Computed values

When a wurtzite AlN(0001) thin-film capacitor with its top and bottom Pt(111) electrodes shorted together (8 cation planes thick, fcc Pt strained to fit the film, abrupt single-domain model, with 1/3 H added for each outermost cation at its top interface, polarized away from the top interface) is calculated with r²SCAN+rVV10 (remark: not checked against measurements), the mean out-of-plane polar shift between the cation and anion sublattices in the bulk is 0.59 Å.
When a shorted capacitor of wurtzite Al0.67Sc0.33N (0001) between Ti-ended TiN(111) electrodes (8 cation planes thick, ordered alloy with zigzag chains of the rarer cation, rock-salt TiN strained to fit the film, single domain, with Y in place of all the outermost cations at its top interface, polarized away from the top interface) is calculated with r²SCAN+rVV10 (remark: not checked against measurements), the mean out-of-plane polar shift between the cation and anion sublattices in the bulk is 0.50 Å.
We ran r²SCAN+rVV10 on a polar tetragonal (P4mm) BaTiO3(001) slab between the (001) faces of two short-circuited chromium electrodes (17 cation planes thick, ending in BaO, bcc Cr strained to fit the film, started as one domain, polarity named as it started) (remark: not checked against measurements) and found that its mean out-of-plane polar shift between the cation and anion sublattices in the bulk is 0.14 Å.
When a shorted metal-ferroelectric-metal structure of Pca2_1 Hf0.5Zr0.5O2(111) with Ru(0001) as top and bottom electrodes (6 cation planes thick, ordered alloy, hcp Ru strained to fit the film, abrupt single-domain model, polarization counted from cubic fluorite, with Sr in place of all the outermost cations and 1 O removed for each outermost cation at its top interface, polarized away from the top interface, polarity named as it started) is calculated with r²SCAN+rVV10 (remark: not checked against measurements), the mean out-of-plane polar shift between the cation and anion sublattices in the bulk is 0.17 Å.
We ran r²SCAN+rVV10 on t-PbZr0.5Ti0.5O3(001) (space group P4mm) between TiN(001) electrodes in short circuit (16 cation planes thick, ending in (Zr,Ti)O2 below and PbO above, ordered alloy, rock-salt TiN strained to fit the film, abrupt single-domain model, polarized toward the top interface) (remark: not checked against measurements) and found that its mean out-of-plane polar shift between the cation and anion sublattices in the bulk is 0.42 Å.